According to DFT-r2SCAN, tetragonal Al2ZnCuY [#107] has an E_f of -0.49 eV/atom. According to DFT-PBEsol, triclinic Ga2CaS3Se [#1] has an E_f of -1.07 eV/atom. In the lab, SnNa2O3 (phase not stated) shows a formation enthalpy of -276 kcal/mol (298 K). At the DFT-r2SCAN level, monoclinic SnNa2O3 [#15] shows an E_f of -1.82 eV/atom. At the MACE-MPA-0 (machine-learned potential) level, Hg5BeSe2Te4 [P3m1] shows an E_f of -0.18 eV/atom.